Al4GaCuW2 [P2221]
functional: r2SCAN
energy of formation: -0.2 eV/atom

Pt3NiSi4 [P21/m]
functional: r2SCAN
shear modulus: 84 GPa
Young's modulus: 219 GPa

Sc6YSe8 [Fm-3m], wavelength: 633, thickness: 10
functional: PBEsol, from the optical spectrum
plasma energy of the free electrons: 4.22 eV

Zn2BiSb3 [P21/c]
functional: r2SCAN
shear modulus: 22 GPa
Young's modulus: 56 GPa

Al2BeSiN4 [Pc]
functional: r2SCAN
electronic permittivity: 4.23
lowest optical vibration at Γ: 252 cm⁻¹
highest vibration at Γ, with the longitudinal shift: 1016 cm⁻¹
mean frequency of the polar vibrations: 654 cm⁻¹

Ba6Hf5TiO18 [C2/m]
functional: r2SCAN
computed band gap: 3.1 eV

BiIn3Rb3Sb2 [P4/nmm]
functional: r2SCAN+rVV10, for the best-conducting or the mean polarisation
remark: above a zero of ε1 at 1.16 eV that is too damped to count
energy of the lowest plasmon for the best-conducting or the mean polarisation: 9.70 eV

BaRe2Os2B4 [P-4]
functional: r2SCAN
density: 12.85 g/cm³
energy above competing phases: 160 meV/atom
cohesive energy: 6.62 eV/atom
states at Fermi level: 0.34 per eV per atom

CaTm5MgS8 [Immm]
functional: r2SCAN
least plasma energy over polarisations: 4.14 eV
ratio of the second-greatest to the greatest of the three principal plasma energies: 0.98
share of sunlight that a flat surface absorbs: 54 %
transmittance of daylight through a film 200 nm thick: 10 %
plasmonic quality −ε1/ε2 at 555 nm: 0.00
reflectance at 555 nm: 7 %

AlCo2Si [Fm-3m]
functional: r2SCAN
energy of formation: -0.5 eV/atom

Al4AgY3Ba4O15 [P63mc]
functional: r2SCAN
energy of formation: -3.2 eV/atom

half-Heusler PbPtZr, temperature: 900, bands: hse06, carriers: holes, doping: 19
functional: r2SCAN's bands fitted to HSE06's (with spin-orbit coupling)
band gap of the bands used, in HSE06 with spin-orbit coupling: 0.97 eV

Be2Cu5Ni [P4/mmm]
functional: r2SCAN
bulk modulus: 166 GPa

KMgAs [P4/nmm]
functional: r2SCAN
volume: 27 Å³/atom

K3As4OBr2Cl4F7 [P1]
functional: HSE06
remark: without LO-TO splitting
top optical phonon: 785 cm-1

In7As5S3 [R3m]
functional: r2SCAN+rVV10
volume: 28 Å³/atom